Computed values

| Compound | Symmetry | Case | Functional | Remark | Theoretical band gap [eV] | lab value |
|---|---|---|---|---|---|---|
| Ti4O5 | I4/m | +2% uniaxial strain along [001] | DFT-PBEsol | - | 0.00 | - |
| Ga4As3Bi | P-43m | - | SCAN0 | - | 1.00 | - |
| alpha-HgS | - | - | MS0 | - | 2.07 | band gap = 2.0 eV (hexagonal, 300 K) |
| CoRu8 | I4/mmm | - | DFT-HSE06 | - | 0.00 | - |
| NiPbH6 | #166 | - | B1WC | - | 3.11 | - |
| MnNi5 | P-62m | -1.5% biaxial strain in the (0001) plane | DFT-HSE06 | - | 0.00 | - |
| Al2NP | #160 | - | DFT-HSE06 | - | 0.32 | - |
| Bi4SSeTe4 | Cm | - | evGW0@PBEsol | - | 0.98 | - |
| CSe2 | P42/mnm | at 4 GPa | SOGGA11-X | - | 3.66 | - |
| RhAgNiAl5 | #156 | 2 GPa | SCAN | - | 0.00 | - |
| Ta3Os | #223 | - | MS2 | - | 0.00 | - |
| HfNbCS | #156 | - | DFT-r2SCAN | - | 0.00 | - |
| FeAu3F7 | #65 | - | AM05 | - | 0.00 | - |
| WMo11 | #71 | shear strain of +5.4% between the [001] and [010] directions | r2SCAN-L | - | 0.00 | - |
| In4Ga2Se5S | #156 | 8 GPa | DFT (LDA) | - | 0.55 | - |
| LaAu2CdGa2 | #164 | +1.5% [0001] uniaxial strain | DFT-r2SCAN | - | 0.00 | - |
| K3BBi2 | #15 | - | DFT-r2SCAN | - | 1.17 | - |
| VPd3 | Pm-3m | spins parallel | DFT (LDA) | - | 0.00 | - |
| KBe2BO3Cl2 | R32 | - | HSE06@PBE | - | 7.12 | - |
| SeO2 | #135 | - | B3LYP | - | 5.35 | - |
| Fe3GaC2 | #194 | - | DFT-HSE06 | - | 0.00 | - |
| MoFe3 | #221 | - | PBEsol+DMFT | - | 0.00 | - |
| Pb5S2SeTe2 | #107 | 2 GPa | HSEsol | - | 0.58 | - |
| LiB | #194 | using the RhB cell parameters | DFT-r2SCAN | - | 0.00 | - |
| Li2CdSiSe4 | #121 | - | DFT-HSE06 | - | 2.83 | - |
| YbBiO4 | #141 | - | HLE17 | 4f levels left out | 1.34 | - |
| Y6NiGe2 | #189 | +1% equibiaxial strain in (10-10) | DFT-HSE06 | - | 0.00 | - |
| Co3Sn2AgIn2 | #160 | using the Co3Ni2AgIn2 cell parameters | DFT-HSE06 | - | 0.00 | - |
| TaNb2Mo3 | #123 | - | r2SCAN+SOC | - | 0.00 | - |
| InAsS3Se | #1 | - | DFT-HSE06 | - | 2.78 | - |
| In4CO4 | #36 | - | HSE06@PBE | - | 2.25 | - |
| PbMgSn2Se4 | Cmmm | - | DFT-PBEsol | - | 0.00 | - |